## NaBGeO4 (space group No. 82)
HSE results
average electron effective mass: 0.51 m_0

## MgZn2S2Se (space group No. 44)
GGA-PBEsol results
average electron effective mass: 0.17 m_0

## ScInTe3 (space group Cmc21)
r2SCAN+rVV10 results
average electron effective mass: 0.48 m_0

## ZnSiO3 (space group No. 161)
DFT-LDA results
average electron effective mass: 0.34 m_0

## ZrBr2I2 (space group C2/c)
rev-vdW-DF2 results
remark: doubtful
average electron effective mass: 2.23 m_0

## La2ScInO6 (space group No. 14)
r2SCAN+D3(BJ)-ATM results
average electron effective mass: 0.63 m_0

## BaBi2O4 (space group No. 166)
r2SCAN+D3(BJ) results
average electron effective mass: 1.78 m_0

## Ca3PClIBr (space group Pmmm)
PBEsol+D3(BJ) results
average electron effective mass: 0.30 m_0